Calculated properties

Compound  Symmetry  System  Method  Remark  net magnetization [Bohr magnetons per atom]  measured
HfZrMn4  F-43m  -0.5% uniaxial strain along [110]  TM  -  0.50  -
La2FeAlO6  I4/m  +1.5% biaxial strain in the (001) plane  HISS  not the ground state  0.50  -
ε-tetramanganese nitride  -  -  mBEEF  -  2.83  saturation moment per atom = 0.194 μB
CeIrSi3  I4mm  -  DFT-PBEsol  doubtful  0.05  -